Si(100)-(2×1), with one H on each dimer atom, Si atom (in Cl5Si2; bonded to 3 Cl and Si) of the adsorbed product of the step Si-H* + Si2Cl6 → Si-Si(SiCl3)Cl2* + HCl (SiCl3 = trichlorosilyl), coverage 0.85 per nm² by PBEsol ΔSCF on r2SCAN+rVV10 geometries (remark: its lab check passed, but had no case like this; the product may have lower forms) => core-level Si 2p3/2 binding energy (from the vacuum level of the adsorbate-free surface, calibrated to one measured line) 107.27 eV, core-level Si 2p3/2 binding-energy shift (relative to the substrate's own line) 3.28 eV
bare (010) surface of NiSi (space group Pnma, b < a and b < c), surface Si atom (bonded to 4 Ni and Si, and to Si of the adsorbate; 0.1 Å above the adsorbate-free surface's top heavy atom) beside reacted SiH3Cl (split into SiH3 (on Ni and Si) and Cl (on Si)), coverage 0.89 per nm² by RPBE ΔSCF on r2SCAN+rVV10 geometries (remark: its lab check passed, but had no case like this; the thin slab distorts; the surface is metastable, as it has a lower form; other products may be lower) => core-level Si 2p3/2 binding energy (from the Fermi level, calibrated to one measured line) 99.30 eV, core-level Si 2p3/2 binding-energy shift (relative to the substrate's own line) -0.37 eV
amorphous SiO2 with 4.1 Si-CH3 per nm², surface Si atom (bonded to 3 O, and to C of the adsorbate; 1.9 Å below the adsorbate-free surface's top heavy atom) beside reacted C2H4 (turned into C3H7 (with CH3 from the slab, on Si)), coverage 0.69 per nm² by r2SCAN ΔSCF on r2SCAN+rVV10 geometries (remark: its lab check passed, but had no case like this; one small patch, and a learned potential made the glass; other products may be lower) => core-level Si 2p3/2 binding energy (from the vacuum level of the adsorbate-free surface, calibrated to one measured line) 107.36 eV, core-level Si 2p3/2 binding-energy shift (relative to the substrate's own line) -0.73 eV, initial-state part of the Si 2p3/2 shift (relative to the substrate's own line) -0.58 eV, final-state (screening) part of the Si 2p3/2 shift (relative to the substrate's own line) -0.15 eV